Calculated properties

Crystal & Symmetry & System & Theory & Remark & Result \\
\hline
HfSe & Pnma & - & r2SCAN+rVV10 & - & net magnetization 0.0 μB per atom \\
PdCoSr & P2_1/m & - & r2SCAN & - & formation energy from the elements -0.3 eV/atom \\
FeScSi & Pnma & double counting: fixed, kelvin: 600 & r2SCAN+DMFT at 600 K with a fixed double counting & - & minimum of the magnetic-ion character at the VBM and at the CBM (DMFT, 0 if gapless or if the gap is set by a wide band) 0.00 % \\
AlPt6Li3(151) slab & Cmmm & - & r2SCAN & - & surface energy γ 1.4 J/m2 \\
CuNi2Mo & Pmmn & - & r2SCAN & - & formation energy from the elements 0.0 eV/atom \\
TaTi2CN2 & Immm & - & r2SCAN & - & formation energy from the elements -1.5 eV/atom \\
TiSnWO7 & C2 & - & r2SCAN+rVV10 & - & calculated minimum direct energy gap 2.93 eV \\
Re2CuLaO6 & R32 & transition: Néel & HSE06 fit to orders & - & mean-field Néel temperature T_N from HSE06 energy mapping 1410 K; Weiss temperature θ from exchange constants fitted to HSE06 spin-configuration energies -1686 K; magnon band width W_mag (HSE06 fit to spin configurations) 245 meV; HSE06 magnon velocity vm by the energy-mapping method 80.5 km/s \\
SiTe2 & Ibam & - & r2SCAN & - & formation energy from the elements -0.1 eV/atom \\
PtZr4B6 & Cmmm & - & r2SCAN & - & modulus of rigidity (G) 170.3 GPa; E 408 GPa \\
Ta12Mn12C5 & Imm2 & (011) surface & r2SCAN & - & surface energy γ 2.4 J/m2 \\
In4Sb3As & P-43m & - & HSE06+D3 & - & formation energy from the elements -0.1 eV/atom \\
GaGeSb & Imm2 & - & r2SCAN+rVV10 & - & formation energy from the elements -0.1 eV/atom \\
NbTi2NiN5 & Cm & - & r2SCAN & the magnetic order is undecided & largest local moment 1.46 μ_B; saturation magnetisation μ_0M_s 0.24 T; energy by which FM order is favored over the best competing order 1 meV per magnetic atom \\
Ta2ZnO5 & Amm2 & - & r2SCAN & - & atomic volume 14 A^3/atom \\
Ba3Os4O12 & Im-3m & - & r2SCAN & - & calculated bandgap 0.0 eV \\
Ga2CuCo & Fm-3m & - & r2SCAN & - & net magnetization 0.0 μB per atom \\
IrP2O5 & P1 & - & r2SCAN+rVV10 & - & atomic volume 13 A^3/atom \\
MnBiF6 & P2_1 & - & r2SCAN+U+rVV10 & the magnetic order is undecided & net magnetization 0.5 μB per atom \\
Al3SiBC4 & R3m & - & derived from diffusion Monte Carlo on cohesion (with LDA's fixed nodes) and from the RPA on formation and cohesion (on r2SCAN's orbitals) & - & RPA underestimation of the cohesive energy 0.39 eV/atom \\
Ni11Sb & P4/nmm & - & r2SCAN & - & atomic volume 12 A^3/atom \\
ordered AlSb0.8P0.2 & P2_1 & - & r2SCAN+rVV10 & - & volumetric mass density 3.99 g cm⁻³; decomposition energy ΔEd (compound minus competing phases) 25 meV atom⁻¹; cohesive energy of the solid 3.66 eV/atom \\
ZnGa2As2 & Pm & - & r2SCAN+rVV10 & - & atomic volume 21 A^3/atom \\
Mn16Ta17Zr4 & I4/mmm & - & r2SCAN & - & formation energy from the elements -0.1 eV/atom \\